When Gd3Co3Ga (Cmcm) is calculated with r2SCAN, the field gradient Vzz (Ga) is 6.13 ×10²¹ V/m², the field gradient's asymmetry (Ga) is 0.96, the quadrupole coupling size (Ga) is 25.4 MHz and the highest NQR line (Ga) is 14.5 MHz.
We ran r2SCAN on RuPdAl2 (P4/mmm, tetragonal) and found that its field gradient Vzz (Ru) is 0.01 ×10²¹ V/m², its field gradient Vzz (Pd) is 6.65 ×10²¹ V/m², its field gradient's asymmetry (Pd) is 0.00, its quadrupole coupling size (Pd) is 106 MHz, its highest NQR line (Pd) is 31.8 MHz and its field gradient Vzz (Al) is 1.37 ×10²¹ V/m².
When Zr2C (R-3m) is calculated with r2SCAN, the field gradient Vzz (Zr) is 1.33 ×10²¹ V/m², the field gradient's asymmetry (Zr) is 0.00, the quadrupole coupling size (Zr) is 5.67 MHz, the highest NQR line (Zr) is 1.70 MHz, the field gradient Vzz (C) is 0.51 ×10²¹ V/m² and the field gradient's asymmetry (C) is 0.00.
When CaY2Au3In3 (Amm2, orthorhombic) is calculated with r2SCAN, the field gradient Vzz (Ca) is -1.20 ×10²¹ V/m², the field gradient's asymmetry (Ca) is 0.59, the quadrupole coupling size (Ca) is 1.18 MHz, the highest NQR line (Ca) is 0.243 MHz, the field gradient Vzz (Y) is 2.63 ×10²¹ V/m² and the field gradient's asymmetry (Y) is 0.54.
We ran r²SCAN+U on LiMgMoF6 (P-31c, trigonal) and found that its field gradient Vzz (Li) is -0.073 ×10²¹ V/m², its field gradient's asymmetry (Li) is 0.00, its quadrupole coupling size (Li) is 0.071 MHz, its highest NQR line (Li) is 0.035 MHz, its field gradient Vzz (Mg) is 0.128 ×10²¹ V/m² and its field gradient's asymmetry (Mg) is 0.00.
When C14H18BrNOS (P2_1, monoclinic) is calculated with r²SCAN+rVV10, the field gradient Vzz (Br) is 74.4 ×10²¹ V/m², the field gradient's asymmetry (Br) is 0.11, the quadrupole coupling size (Br) is 555 MHz and the highest NQR line (Br) is 278 MHz.
We ran r2SCAN on BaPdIn (C2/m, monoclinic) and found that its field gradient Vzz (Ba) is -5.70 ×10²¹ V/m², its field gradient's asymmetry (Ba) is 0.24, its quadrupole coupling size (Ba) is 32.6 MHz, its highest NQR line (Ba) is 16.4 MHz, its field gradient Vzz (Pd) is 11.8 ×10²¹ V/m² and its field gradient's asymmetry (Pd) is 0.12.
We ran r²SCAN+rVV10 on Cd3(TeO3)2Br2 (C2/m, monoclinic) and found that its field gradient Vzz (Te) is -42.4 ×10²¹ V/m², its field gradient's asymmetry (Te) is 0.23, its field gradient Vzz (Br) is -10.4 ×10²¹ V/m², its field gradient's asymmetry (Br) is 0.57, its quadrupole coupling size (Br) is 77.4 MHz and its highest NQR line (Br) is 40.8 MHz.
When TlSeO4 (R32, rhombohedral) is calculated with r2SCAN, the field gradient Vzz (Se) is -5.57 ×10²¹ V/m² and the field gradient's asymmetry (Se) is 0.00.
We ran r²SCAN+U on Mn2AsPO7 (Cm, monoclinic) and found that its field gradient Vzz (Mn) is -3.70 ×10²¹ V/m², its field gradient's asymmetry (Mn) is 0.96, its quadrupole coupling size (Mn) is 29.6 MHz, its highest NQR line (Mn) is 7.87 MHz, its field gradient Vzz (As) is 17.9 ×10²¹ V/m² and its field gradient's asymmetry (As) is 0.06.
We ran r²SCAN+rVV10 on Rb3TiSe3 (C2/m, monoclinic) and found that its field gradient Vzz (Ti) is 6.00 ×10²¹ V/m², its field gradient's asymmetry (Ti) is 0.75, its quadrupole coupling size (Ti) is 35.9 MHz and its highest NQR line (Ti) is 7.23 MHz.
When ScPt2Si (Cmcm, orthorhombic) is calculated with r2SCAN, the field gradient Vzz (Sc) is 1.27 ×10²¹ V/m², the field gradient's asymmetry (Sc) is 0.72, the quadrupole coupling size (Sc) is 6.77 MHz, the highest NQR line (Sc) is 1.37 MHz, the field gradient Vzz (Si) is -1.46 ×10²¹ V/m² and the field gradient's asymmetry (Si) is 0.30.
We ran r²SCAN+rVV10 on Y2AgSb4 (P-4m2, tetragonal) and found that its field gradient Vzz (Y) is 1.99 ×10²¹ V/m², its field gradient's asymmetry (Y) is 0.57, its field gradient Vzz (Ag) is 1.33 ×10²¹ V/m² and its field gradient's asymmetry (Ag) is 0.00.
When MgPt2Sn2 (Pmmn) is calculated with r2SCAN, the field gradient Vzz (Mg) is 0.53 ×10²¹ V/m², the field gradient's asymmetry (Mg) is 0.82, the quadrupole coupling size (Mg) is 2.57 MHz and the highest NQR line (Mg) is 0.700 MHz.
We ran r2SCAN on La2Pd3AlGe4 (P-4m2, tetragonal) and found that its field gradient Vzz (La) is 5.95 ×10²¹ V/m², its field gradient's asymmetry (La) is 0.30, its quadrupole coupling size (La) is 29.6 MHz, its highest NQR line (La) is 6.30 MHz, its field gradient Vzz (Al) is -1.34 ×10²¹ V/m² and its field gradient's asymmetry (Al) is 0.00.
When CsNF6 (R-3m, rhombohedral) is calculated with r2SCAN, the field gradient Vzz (Cs) is 5.00 ×10²¹ V/m², the field gradient's asymmetry (Cs) is 0.00, the quadrupole coupling size (Cs) is 0.414 MHz, the highest NQR line (Cs) is 0.089 MHz, the field gradient Vzz (N) is -0.035 ×10²¹ V/m² and the field gradient's asymmetry (N) is 0.00.